Computed values

| Compound | Space group | System | Functional | Net spin on all the N atoms [electrons] | Net spin on all the O atoms [electrons] | Net spin on all the Si atoms [electrons] |
|---|---|---|---|---|---|---|
| beta-Si3N4 | P63/m | interstitial O next to interstitial O, charge -1, spin 1/2, about C1 symmetry | r2SCAN on HSE06 geometries | 0.88 | 0.08 | 0.04 |